Simulation summary

Formula; Symmetry; System; Functional; Result
Sr6CoC2N7; P2_12_12; (010) slab, terminated by a half-occupied layer of N, with C beneath, from the bulk band edges; r²SCAN; electron affinity (EA) 1.79 eV
ordered Mg0.5Zn0.5Se; P-4m2; (001) slab, terminated by a half-occupied layer of Zn, with Se beneath; r2SCAN+rVV10; E_surf 0.66 J/m^2
HgAg2SiS4; I-42m; Ag vacancy defect, at the chemical potential limit most favorable to the defect; r2SCAN with HSE06 band edges; "defect formation energy ΔHD,q (q = +1, EF = EV) 0.89 eV; defect formation energy ΔHD,q (q = 0, EF = EV) 0.87 eV; defect formation energy ΔHD,q (q = -1, EF = EV) 0.97 eV"
MoVFeO7; P-1; (010) slab, O-terminated, with FeO4 beneath, from the bulk band edges; HSE06; electron affinity (EA) 4.91 eV